Computed values

Q: What does CCSD(T)//ωB97X-D3(BJ) give for the gas-phase dissociative electron attachment e⁻ + SnClI3 → SnI3 + Cl⁻ (remark: not checked against measurements)?
A: The thermochemical threshold E_th(0 K) is -0.12 eV.

Q: What does PBEsol ΔSCF on HSE06 geometries give for an O atom (bonded to 2 Si at 1.61 to 1.62 Å with an angle of 156°; 3.7 Å from the defect's centre; 2.1 Å into the amorphous SiO2 from the interface) at a Si dangling bond (backed by three Si) (charge 0; spin moment 1 μB; 0.9 Å into the Si from the interface) in a stack of SiO2 on Si(001) under 1.5% biaxial tension (remark: atoms' shifts narrowly missed their lab check; one small model of the interface; the mean of any spin-split line)?
A: The O 1s CLS vs. mean BE inside defect-free a-SiO₂ is -0.12 eV.

Q: What does PBEsol on HSE06 geometries give for interstitial H complexed with Zn on the Ga site in InGaZnO₄ (P2/m) (Ga and Zn ordered in rows, charge +1, spin 1/2, about C1 symmetry, nucleus: In with 6 O at 2.15 to 2.24 Å, 4.66 Å from the atom with the most spin) (remark: the isotropic part lacks core polarization)?
A: The Fermi contact hyperfine parameter a of ¹¹⁵In is -31.1 MHz and the axial hyperfine parameter b for indium-115 (with A∥ = a + 2b) is 0.56 MHz.

Task: estimate the BEEF-vdW + harmonic transition-state theory on rescaled rev-vdW-DF2 geometries and vibrations result for inward migration of hydrogen at the Ni/Si-terminated (111) surface of NiSi (axes b < a < c, the most weakly bound atom of an adsorbed layer of 10.4 H atoms/nm² (8 per cell), with the others left on the surface, from its most stable site on the surface to that up to 2.15 Å deep, no tunneling) (remark: not checked against measurements; metastable, as a structure with two adatoms bonded lies lower).
Answer: base-10 logarithm of the rate constant in s⁻¹ at 200 °C 7.4, base-10 logarithm of the rate constant in s⁻¹ at 300 °C 8.4 and base-10 logarithm of the rate constant in s⁻¹ at 400 °C 9.1

Task: estimate the r2SCAN-D4/SMD//B3LYP-D4 with no outer waters result for the aqueous conversion of [BOF(OH)2]²⁻ (tetrahedral, singlet) to [BO2F]²⁻ (trigonal planar, singlet) (balanced by liquid water) (remark: not checked against measurements).
Answer: ΔG°(25 °C) 2.6 kJ/mol

Q: What does rev-vdW-DF2 give for CH₂CH* → CH₂C* + H* on the Al-terminated Al₃Ta(110) surface?
A: The length of the breaking C-H bond in the transition state is 1.65 Å, the imaginary frequency of the transition state (magnitude, rigid slab) is 690 1/cm, the net charge on the adsorbate at the saddle point (Bader partitioning) is -2.05 e and the ZPE correction to E_a,fwd is -0.17 eV.

Task: estimate the ωB97M-V//ωB97X-D3(BJ) result for the gas-phase dissociation ZnMe(OEt)⁺ → ZnMe⁺ + OEt (remark: not checked against measurements; a structure keeps a stray imaginary mode).
Answer: D(0 K) 2.05 eV

Task: estimate the PBEsol on HSE06 geometries result for a B-on-Si substitution complexed with an As-on-Si substitution in low quartz (SiO₂) (charge -1, spin 1/2, about C1 symmetry, nucleus: O with 1 Si at 1.61 Å and 1 As at 1.75 Å, 1.75 Å from the atom with the most spin) (remark: this charge is never the stable one).
Answer: isotropic ¹⁷O HFCC -28.3 MHz, A_dip(¹⁷O) (A∥ = A_iso + 2A_dip) -7.64 MHz, quadrupolar coupling constant χ of oxygen-17 -7.18 MHz and atomic spin population (Voronoi partitioning) 0.045 electrons

Task: estimate the r2SCAN-D4/SMD//B3LYP-D4 result for the aqueous cleavage of the Si-C bond of SiF3-CH3 (a cluster model of a low-k organosilicate) by OH⁻ (4 further explicit waters, etchant at 1 mol/L, associative path) (remark: this method missed its lab check).
Answer: activation free energy at 25 °C (largest rise from the reactants or any earlier minimum) 124.1 kJ/mol and lg(k/s⁻¹) per bond from Eyring theory at 25 °C and c(etchant) = 1 mol/L -8.9

Q: What does r2SCAN give for Si3Ge (P-4m2) with P on 4.17% of the Si sites (1.5×10²¹ cm⁻³) (ordered alloy, periodic array of neutral dopants, site beside 4 Si, at the undoped r2SCAN lattice, site symmetry -42m, no spin-orbit coupling) (remark: not checked against measurements; another form is close in energy, and other methods may prefer it; the sampled k-points may miss some valleys)?
A: The Fermi level relative to the conduction band minimum of the undoped host at the same electron concentration with a jellium background is 0.534 eV.

Task: estimate the r2SCAN-D4//ωB97X-D3(BJ) result for the gas-phase dissociative ionization e⁻ + BeMe → Be⁺ + CH3 + 2 e⁻ (remark: not checked against measurements).
Answer: thermochemical threshold E_th(0 K) 11.17 eV

Task: estimate the r2SCAN result for an O atom (bonded to 2 In, 1 Ga and 1 Zn; 3.04 Å from the defect) at interstitial H (charge -1; as a hydroxyl; nearest metals In at 2.7 Å, In at 2.8 Å, In at 2.9 Å, Ga at 2.9 Å and Ga at 2.9 Å) in amorphous In-Ga-Zn oxide (In:Ga:Zn = 2:1:1) (remark: not checked against measurements; a learned potential made the glass; metals trap two of the electrons, and in HSE06 such forms are almost never as stable as charge +1; includes a lasting rearrangement of the glass; without the cell's charged background, about 0.2 eV higher per unit of positive charge; with the core hole its sign may differ).
Answer: ΔE_B(O 1s, initial state) with respect to the pristine-film O average 0.00 eV and O 1s binding energy shift in the initial-state approximation, relative to the same atom without the defect 0.03 eV

Q: What does HSE06 give for wurtzite GaN with Sc on 16.7% of the cation sites, with the dopants filling whole columns along c (stress-free, Ga40Sc8N48 cell) (remark: not checked against measurements)?
A: The v_L along c at constant D is 7.74 km/s.

Task: estimate the r2SCAN result for a Ca-on-Hf substitution complexed with a C-on-O substitution in m-HfO₂ (charge +2, at a 3-fold site of O, C1 symmetry, local vibrational mode: the 2nd highest of 2, mainly a stretch of O-C) (remark: its lab check passed, but had no case like this).
Answer: Δω_harm (¹²C→¹³C at defect C) -28.8 1/cm and ¹⁶O → ¹⁸O isotope shift of the harmonic frequency for an O atom 1.33 Å from the defect C atom -20.5 1/cm

Task: estimate the r2SCAN+rVV10 result for the band of the symmetric N-H stretch of hydrogen-bonded NH2 bonded to Si (the lower in wavenumber of 2 such; 2 modes per cell) at the reacting site after the step N-MoF5* + N2H4 → N-MoF4(NHNH2)* + HF (earlier: MoF6 binds at N-H and loses F as HF; one surface proton had also moved) on (0001)-oriented β-Si₃N₄ with 6.0 NH₂ and 6.0 NH surface species per nm² (lateral cell size 1.5 nm²) (remark: not checked against measurements; the product may have lower forms).
Answer: integrated IR absorption intensity per cell, polarised along the surface normal 16 km/mol

Q: What does rev-vdW-DF2 give for SiI₂N(C(CH₃)(NCH(CH₃)₂))(CH(CH₃)₂)(ads) on Si-term. CoSi₂(111)?
A: The Bader charge on the adsorbate (net) is -0.33 e, the work-function difference between the surface with and without the adsorbate, one adsorbate per 1.49 nm² is -0.95 eV and the maximum harmonic vibrational wavenumber of the adsorbate is 3126 1/cm.

Q: What does r2SCAN with spin–orbit coupling + Boltzmann transport with a constant mean free path give for ZrIr₃B₄ (P6₃/m) (geometry optimized at the r²SCAN level) (remark: the same calculation in r2SCAN missed its lab check; so anisotropic that a polycrystal's value can lie far from the mean)?
A: The 1/(e·abs(mean R_H)) at 295 K is 1.64 ×10²² cm⁻³ and the Hall mobility at 295 K divided by the mean free path in nm is 1.89 cm2/V·s.

Task: estimate the HISS result for an O vacancy holding one H in amorphous Ga-Zn oxide (Ga:Zn = 1:2) (Fermi level at the conduction-band minimum, relative to ½O₂ and ½H₂) (remark: a learned potential made the glass; not checked against measurements).
Answer: σ(E_f) over sites, q = +1 0.41 eV

Task: estimate the r2SCAN+rVV10 result for polar Pca2₁ ZrO₂ with cation-site fractions of 3.12% Sc and 3.12% Nb (fully relaxed, single Zr₃₀ScNbO₆₄ SQS).
Answer: effective CN of Sc 6.7, mean bond length of scandium atoms 2.164 Å, effective CN of Zr 6.7, mean bond length of zirconium atoms 2.145 Å, effective CN of Nb 6.4 and mean bond length of niobium atoms 2.043 Å

Q: What does r2SCAN-D4//ωB97X-D3(BJ) give for RhCl → Rh + Cl (gas phase) (remark: not checked against measurements; a ground state's spin is unsure; an atom's spin-orbit lowering may be too small)?
A: The 0 K bond dissociation energy is 3.57 eV.

Q: What does LAK + Boltzmann transport with a constant mean free path give for TaPt₃ (Pmmn) (relaxed using the r2SCAN functional, a the shortest axis and b the longest) (remark: the same calculation in r2SCAN missed its lab check; so anisotropic that a polycrystal's value can lie far from the mean)?
A: The ordinary Hall coefficient for B ∥ a and ω_cτ ≪ 1 at 295 K (R_H < 0 for electrons) is 3.74 ×10⁻¹⁰ m³/C, the initial slope dρ_H/dB of the ordinary Hall resistivity for B ∥ b at 295 K (negative if electron-like) is -0.683 ×10⁻¹⁰ m³/C, the initial slope dρ_H/dB of the ordinary Hall resistivity at 295 K for B ∥ c (negative if electron-like) is 0.712 ×10⁻¹⁰ m³/C and the direction-averaged ordinary low-field Hall coefficient R_H at 295 K (negative for electrons) is 1.26 ×10⁻¹⁰ m³/C.

Task: estimate the LDA result for KNbO₃ perovskite ((001)-oriented film under -1% biaxial strain, space group P4mm, pseudocubic setting with a ≤ b) (remark: not checked against measurements; functionals give different space groups; the cell is polar, so this may be a frozen ferroelectric's response).
Answer: P_ion (formal charges) 20.9 μC/cm²

Task: estimate the HSE06-D3(BJ)//r2SCAN+rVV10 result for the reaction GeH4(g) → GeH3* + H* (dissociative adsorption) at the two atoms of one dimer (bare Si and bare Si) on adsorbate-free Si(001)-(2×1) with one As atom immediately below the reaction site (2.36 nm² slab cell) (remark: r2SCAN+rVV10 missed its lab check on barriers; its electronic state is in doubt).
Answer: energy barrier measured from the adsorbed state 0.48 eV, ΔE‡ measured from the infinitely separated reactants -0.04 eV, ΔE‡_rev 2.19 eV and ΔE‡_overall, largest rise from any state to a subsequent one 0.48 eV

Q: What does LAK give for an O vacancy in a stack of orthorhombic Hf0.5Zr0.5O2 between TiN(111) electrodes (1.1 Å from the outermost electrode layer at interface 1, site with 3 Ti + 1 Zr nearest neighbours, areal density 6.3×10¹³ cm⁻²) (remark: one site in one model; not checked against measurements)?
A: The formation energy at the Fermi energy of the electrode, using the O₂ molecule as the chemical potential reference is 5.58 eV, the reaction energy for O scavenging from this site by the electrode, interstitial incorporation in its interior (negative = exothermic) is 7.09 eV, the gettering energy of this site's O at pre-existing N vacancies in the electrode (negative = favorable) is 0.82 eV and the interface segregation energy of O from this site, nearer interface (negative if favourable) is -0.25 eV.

Q: What does r2SCAN give for an O atom (bonded to 4 In; 3.02 Å from the defect) at an O vacancy (charge +2; the missing O was bonded to 2 In and 1 Zn; nearest metals Zn at 2.2 Å, In at 2.3 Å, In at 2.7 Å, Zn at 3.2 Å and In at 3.3 Å) in amorphous 5:1:3 indium-gallium-zinc oxide (remark: such values missed their lab check; a learned potential made the glass)?
A: The ¹⁷O NMR quadrupolar coupling parameter C_Q is -3.18 MHz and the electric-field-gradient (EFG) asymmetry η is 0.42.

Task: estimate the r2SCAN + Landauer transport result for the Cl-doped Σ11(332)[11̄0] symmetric tilt grain boundary in bcc Mo (interstitial, 4.3 solute atoms/nm²) (remark: this method missed its lab check on pure metals' clean boundaries; may not be converged).
Answer: solute-induced increase in specific grain boundary resistance 0.101 fΩ m², areal resistance 1.02 fΩ m², average reflection probability R 55.0 % and specific Landauer conductance (per unit area) 0.5418 ×10¹⁵ S/m²

Task: estimate the r2SCAN result for an additional O atom in a-W₂N (averaged over cells, excluding ZPE) (remark: not checked against measurements; a cell of the glass isn't fully settled; a learned potential made the glass).
Answer: solution energy E_s per dissolved atom at the energetically preferred site, from O₂ gas (spin S = 1) -3.04 eV

Task: estimate the PBEsol result for rutile TiO2 with 2 Hf for Ti in 8 formula units (one quasi-random cell, stress-free, space group P1, the ideal rutile cell's axes a ≤ b) (remark: the same calculation in r2SCAN+rVV10 missed its lab check; the cell is polar, so this may be a frozen ferroelectric's response; undoped rutile TiO2 comes out much too soft).
Answer: frequency of the soft mode polarized along a 162 1/cm, soft-mode frequency ω_s in the b direction 162 1/cm, soft TO mode frequency for E ∥ c 162 1/cm, a-axis soft-mode contribution normalized to the a-axis ionic dielectric constant 0.11, relative weight of the soft mode in the phonon part of the permittivity (E ∥ b) 0.47 and Δε_soft/ε_ion along c 0.14

Q: What does r2SCAN+rVV10 give for TaF₅ bound to hydroxylated α-Al₂O₃(0001), areal density of bridging OH 15.3/nm² (adsorbed without dissociation, 0.73/nm²) (remark: not checked against measurements; counts from the monomer, though the vapour can be largely dimers; a bond of the surface opens)?
A: The adsorption energy (negative if bound) is -2.01 eV.

Q: What does RPBE//rev-vdW-DF2 give for the reaction H2* + Cl* → HCl* + H* on Al-terminated γ-TiAl(110) (remark: a lower path, on which other bonds change too, may exist)?
A: The E_TS − E_IS, with the reactants adsorbed separately as the initial state is 1.52 eV.

Q: What does ωB97M-V/SMD//B3LYP-D4 give for the breaking of the Si-N bond in a cluster model of SiCN, Si(OH)₃-N(CH₃)₂, on reaction with OH⁻ in the aqueous phase (3 extra explicit H2O, [etchant] = 1 M, associative pathway) (remark: this method missed its lab check; ωB97M-V's Si-N barriers are far below those from measured etch rates)?
A: The activation free energy at 25 °C (largest rise from the reactants or any earlier minimum) is 48.2 kJ/mol, the lg(k/s⁻¹) per bond from Eyring theory at 25 °C and c(etchant) = 1 mol/L is 4.3 and the log k_2 (Eyring, per bond, k_2 in M⁻¹ s⁻¹, 25 °C, infinite dilution) is 5.6.

Task: estimate the transition-state theory on r2SCAN+rVV10 result for the reaction C6H17N2Si* + H2O → SiMe2(NMe2)2 + OH* at a full inhibitor layer of bis(dimethylamino)dimethylsilane (bound by SiMe2(NMe2)2 → SiC6H17N2* + ½ H2; 1.9 per nm²) on bare ruthenium(0001) (in-plane cell area 1.57 nm², pressure of the gas 10 Pa) (remark: this method missed its lab check on layers' densities and losses; the reference surface relaxed to a lower form).
Answer: k_B T² d ln k/dT for the reaction from the adsorbed state at 250 °C 0.69 eV, log₁₀ of the Arrhenius prefactor for the surface reaction starting from the adsorbed state, in s⁻¹, at 250 °C 11.5, log10(k/s⁻¹) from the adsorbed state at 250 °C 4.9, log10 of the rate constant of the reverse reaction in s⁻¹ at 250 °C 7.0, E_A (Arrhenius) for volatile product desorption at 250 °C 0.92 eV and log10 of the pre-exponential factor for product desorption in s⁻¹ at 250 °C 19.9